DFT results

When Si on the As site in indium arsenide (InAs) is calculated with r2SCAN+rVV10 with HSE06 band edges (remark: this method missed its lab check), the highest stable charge is 0.00 e and the lowest stable charge is -1 e.
We ran DD-RSH-CAM on an interstitial F atom in zinc indium gallium oxide (ZnInGaO₄) [R3m, no. 160] (remark: a lower state may be missing; a further charge may be stable; this method missed its lab check) and found that its highest stable charge is 1 e and its lowest stable charge is -1 e.
When an interstitial Na atom in 3C-SiC is calculated with HSE (remark: a lower state may be missing; this method missed its lab check), the highest stable charge is 1 e and the lowest stable charge is 0.00 e.
When Ru on the Cd site in zinc blende CdS [F4̄3m, no. 216] is calculated with DD-RSH-CAM, the highest stable charge is 2 e and the lowest stable charge is 0.00 e.
When As on the Hf site in hafnium zirconium oxide (HfZrO₄) [P1̄, no. 2] (ordered phase of the alloy) is calculated with r2SCAN with HSE06 band edges (remark: this method missed its lab check), the highest stable charge is 1 e and the lowest stable charge is -1 e.
We ran r2SCAN with HSE06 band edges on Mn on the Zr site in zirconium oxide (ZrO₂) [Pca2₁, no. 29] (remark: a lower state may be missing; a further charge may be stable; a charge may not be stable; the carriers may be the host's own; this method missed its lab check) and found that its highest stable charge is 3 e.
We ran DD-RSH-CAM on H on Se's site in 2H-WSe2 [P63/mmc] (remark: this method missed its lab check) and found that its highest stable charge is 1 e and its lowest stable charge is -1 e.
We ran HSE on Si on Ga's site in wurtzite GaN [P63mc] (remark: a further charge may be stable; this method missed its lab check) and found that its highest stable charge is 1 e and its lowest stable charge is 0.00 e.
When Ge on the Se site in 2H-MoSe₂ [P6₃/mmc, no. 194] is calculated with HSE, the highest stable charge is 0.00 e and the lowest stable charge is -2 e.
We ran HSE on SH_Te defect in free-standing single-layer 2H-MoTe₂ and found that its highest stable charge is 1 e and its lowest stable charge is -1 e.
We ran DD-RSH-CAM on C on Ga's site in alpha-Ga2O3 [R-3c] (remark: this method missed its lab check) and found that its highest stable charge is 1 e and its lowest stable charge is 0.00 e.
When an interstitial Mo atom in cubic diamond (C) is calculated with DD-RSH-CAM (remark: a lower state may be missing; this method missed its lab check), the highest stable charge is 1 e and the lowest stable charge is -1 e.
We ran HSE on Na on the Ge site in GeSi₃ [P4̄m2, no. 115] (ordered phase of the alloy) (remark: a further charge may be stable; this method missed its lab check) and found that its highest stable charge is 1 e.
When Cl on O's site in YAG (Y3Al5O12) [Ia-3d] is calculated with DD-RSH-CAM (remark: a lower state may be missing; a further charge may be stable; this method missed its lab check), the highest stable charge is 1 e.
We ran r2SCAN+rVV10 with HSE06 band edges on O on the Se site in α-GeSe [Pnma, no. 62] (remark: a charge may not be stable; a further charge may be stable) and found that its highest stable charge is 0.00 e and its lowest stable charge is -2 e.
When an interstitial Zn atom in B-Nb₂O₅ [C2/c, no. 15] is calculated with DD-RSH-CAM (remark: a lower state may be missing; a further charge may be stable; this method missed its lab check), the highest stable charge is 2 e and the lowest stable charge is 0.00 e.